First-principles data

[DFT (r2SCAN)] NiPt (R-3m, no. 166), (0001)-oriented surface: Ead (intact H2O, r2SCAN) = -0.67 eV